DFT results

crystal & case & functional & remark & result \\
\hline
amorphous SiO2 with 4.1 OH per nm² & reaction O-H* + Ru(EtCp)(NC4H4) → O-Ru(NC4H4)* + EtCpH (Ru(EtCp)(NC4H4) = (ethylcyclopentadienyl)(pyrrolyl)ruthenium), 1.45 nm² cell & rev-vdW-DF2//r²SCAN+rVV10 & r2SCAN+rVV10 missed its lab check on barriers; a lower path may exist; one patch of a glass that a learned potential made; the adsorbed and transition states count from slightly different forms of the surface; the reference surface relaxed to a lower form; the slab has a lower form & barrier height measured from the adsorbed state 1.85 eV \\
H-terminated Si(111) & reaction SiCl2(g) + H* → SiHCl2* (insertion in a surface bond) at a surface Si atom, 1.15 nm² cell & rev-vdW-DF2//r²SCAN+rVV10 & not checked against measurements & ΔE‡ (from the adsorbed state) 0.52 eV; TS energy vs. separated reactants 0.14 eV; ΔE‡_rev 1.79 eV; overall barrier height, largest energy difference between any state and a later, higher one 0.52 eV \\